{"formula": "AlAs(110) covered by Mo₅Si₃", "xc": "r²SCAN", "interfacial energy [J m-2]": 1.75}